[LDA] ZrGa₂ (Fddd): average DOS within approximately ±0.2 eV of the Fermi level = 0.760 states/eV per atom
[LDA] MoVS₄, nanosheet: average DOS within approximately ±0.2 eV of the Fermi level = 0.534 states/eV per atom
[GGA-PBEsol] MoRhIr₂ (P3m1): average DOS within approximately ±0.2 eV of the Fermi level = 0.903 states/eV per atom, average electron speed at the Fermi level = 4.454 10⁵ m/s, direction-averaged ω_p = 6.466 eV, in-plane Drude plasma frequency = 7.150 eV, free-carrier plasma energy in the c direction = 4.814 eV, ρ × λ (directional average) = 6.605 10⁻¹⁶ Ω m²
[LDA] ZrMoCSi (R3m): average DOS within approximately ±0.2 eV of the Fermi level = 0.369 states/eV per atom, average electron speed at the Fermi level = 2.898 10⁵ m/s
[GGA-PBE] TaN (P-6m2): average DOS within approximately ±0.2 eV of the Fermi level = 0.035 states/eV per atom, relative energy vs. the P6̄2m polymorph = 27.08 meV atom⁻¹
[LDA] CoPt₂Ni (Cmmm), biaxially strained by +2% in the (010) plane: average DOS within approximately ±0.2 eV of the Fermi level = 1.427 states/eV per atom, average electron speed at the Fermi level = 2.733 10⁵ m/s, spin polarization around the Fermi energy = -51.70 %, highest spin moment of any atom = 1.804 μ_B
[GGA-PBEsol] PtNi₅Al₂ (R3̄m), under 4 GPa: average DOS within approximately ±0.2 eV of the Fermi level = 0.737 states/eV per atom
[WC] AuSbTeSe (R3m): average DOS within approximately ±0.2 eV of the Fermi level = 0.340 states/eV per atom, average electron speed at the Fermi level = 8.760 10⁵ m/s
[GGA-PBEsol] NbWCo₆ (P6̄m2), biaxially strained by -1.2% in the (0001) plane: average DOS within approximately ±0.2 eV of the Fermi level = 0.960 states/eV per atom, strain energy E_s = 6.486 meV atom⁻¹, mean in-plane stress σ_∥ (positive = tensile) = -7.423 GPa
[GGA-PBE] NbMoN2 (P-6m2), +2.25% shear strain between [0001] and [1-100]: average DOS within approximately ±0.2 eV of the Fermi level = 0.414 states/eV per atom, strain energy E_s = 4.192 meV atom⁻¹, shear stress = 5.708 GPa
[GGA-PBE] Co₄HfTaGe₄ (Cmmm): average DOS within approximately ±0.2 eV of the Fermi level = 0.609 states/eV per atom
[r²SCAN] CrMnP₂S₆ (C2), biaxially strained by +1.5% in the (001) plane (remark: doubtful): average DOS within approximately ±0.2 eV of the Fermi level = 0.321 states/eV per atom, spin polarization around the Fermi energy = 50.63 %
[r²SCAN] Mg₂CuZnO₄ (Amm2): average DOS within approximately ±0.2 eV of the Fermi level = 0.448 states/eV per atom, spin polarization around the Fermi energy = -99.98 %, highest spin moment of any atom = 0.636 μ_B
[r²SCAN] hcp hafnium metal, under 4.5 GPa: average DOS within approximately ±0.2 eV of the Fermi level = 0.655 states/eV per atom, average electron speed at the Fermi level = 4.278 10⁵ m/s
[GGA-PBEsol] V₃CdN (Pm3̄m): average DOS within approximately ±0.2 eV of the Fermi level = 1.435 states/eV per atom, highest spin moment of any atom = 0.011 μ_B, spin polarization around the Fermi energy = 6.93 %
[GGA-PBEsol] alpha-zirconium (P6₃/mmc): average DOS within approximately ±0.2 eV of the Fermi level = 1.014 states/eV per atom
[LDA] GeSi₂C₂Sn (Cm): average DOS within approximately ±0.2 eV of the Fermi level = 0.094 states/eV per atom
[LDA] PbZnTe₂ (R3̄m): average DOS within approximately ±0.2 eV of the Fermi level = 0.188 states/eV per atom, average electron speed at the Fermi level = 6.108 10⁵ m/s
[LDA] cubic Mn3Ga (Fm-3m): average DOS within approximately ±0.2 eV of the Fermi level = 1.183 states/eV per atom, average electron speed at the Fermi level = 1.573 10⁵ m/s, highest spin moment of any atom = 2.052 μ_B [experiment: Mn3Ga (D0_22, I4/mmm): ordered moment = 3.29 μB (for Mn, 2b site, total magnitude, tilted 21 deg from c-axis, neutron diffraction)]
[r²SCAN] hexagonal close-packed yttrium, under 2 GPa: average DOS within approximately ±0.2 eV of the Fermi level = 1.814 states/eV per atom, average electron speed at the Fermi level = 2.848 10⁵ m/s
[r²SCAN] Hf4CN3 (Cmmm), +0.5% biaxial strain in the (001) plane: average DOS within approximately ±0.2 eV of the Fermi level = 0.263 states/eV per atom
[GGA-PBEsol] Re₃Fe₃Pt₂ (Amm2), -4.5% [001] uniaxial strain: average DOS within approximately ±0.2 eV of the Fermi level = 0.771 states/eV per atom, spin polarization around the Fermi energy = 38.48 %, highest spin moment of any atom = 1.846 μ_B, strain energy E_s = 36.09 meV atom⁻¹, axial stress under uniaxial loading (tensile positive) = -19.45 GPa
[PW91] IrCo₂Si₆ (Immm): average DOS within approximately ±0.2 eV of the Fermi level = 0.382 states/eV per atom
[GGA-PBEsol] Co₃Cu₃Sn₂ (Pmm2), +2.4% [100] uniaxial strain: average DOS within approximately ±0.2 eV of the Fermi level = 0.977 states/eV per atom, spin polarization around the Fermi energy = -48.84 %, highest spin moment of any atom = 1.057 μ_B, strain energy E_s = 4.214 meV atom⁻¹, axial stress under uniaxial loading (tensile positive) = 4.142 GPa